| Formula | Symmetry | Theory | ΔEf [eV/atom] |
|---|---|---|---|
| Zr2NiP2 | P63/mmc | MACE-MPA-0 (machine-learned potential) | -1.30 |